First-principles data

Q: What does PBE give for H₄MnO₂BrCl in Cm, no. 8 (+1% uniaxial strain parallel to [010]) (remark: doubtful)?
A: The conduction-band effective mass is 2.57 m_0.

Q: What does PBEsol give for ZrHfO4 in P4/mmm (remark: doubtful)?
A: The conduction-band effective mass is 0.83 m_0.

Q: What does GFN1-xTB (tight binding) give for ordered Zr₀.₂₅Ti₀.₇₅O₂ in Cmmm, no. 65 (remark: doubtful)?
A: The conduction-band effective mass is 1.58 m_0.

Q: What does PBEsol give for La₂YCu₃O₆ in C2/m, no. 12 (remark: doubtful)?
A: The conduction-band effective mass is 0.73 m_0.

Q: What does GLLB-SC give for elpasolite Cs₂LiYCl₆ (uniaxial [110] strain of +2%, laterally clamped)?
A: The conduction-band effective mass is 1.36 m_0.

Task: estimate the PBE result for ScIn2AlN4 in P4mm.
Answer: conduction-band effective mass 0.13 m_0

Q: What does PBE give for Rb3K3Au2O2 in P-4m2 (remark: doubtful: the gap is so narrow that the bands may be inverted)?
A: The conduction-band effective mass is 0.33 m_0.

Q: What does PBEsol give for ordered RbTa₀.₅Nb₀.₅O₃ in Pmm2, no. 25 (P = 5 GPa)?
A: The conduction-band effective mass is 0.43 m_0.

Q: What does PBEsol give for LaSi₂NbO₈ in I4̄m2, no. 119 (remark: doubtful)?
A: The conduction-band effective mass is 3.07 m_0.

Q: What does LAK give for Sc₂GaAl₃N₆ in P1̄, no. 2?
A: The conduction-band effective mass is 0.44 m_0.

Q: What does PBE give for K2PtC2 in P-3m1?
A: The conduction-band effective mass is 0.26 m_0.

Q: What does PW91 give for Ge₂SiN₄ in Pm, no. 6?
A: The conduction-band effective mass is 0.34 m_0.

Q: What does PBE give for Hf3TiS8 in P-4m2?
A: The conduction-band effective mass is 0.20 m_0.

Task: estimate the PBEsol result for ordered W₀.₅Mo₀.₅S₁.₅Se₀.₅ in P3m1, no. 156.
Answer: conduction-band effective mass 0.56 m_0

Task: estimate the PBE result for HfPtSi in F4̄3m, no. 216.
Answer: conduction-band effective mass 1.06 m_0

Task: estimate the mBJ result for Li₂CdSnS₄ in Pmn2₁, no. 31 ((010)-plane biaxial strain: -1.5%).
Answer: conduction-band effective mass 0.43 m_0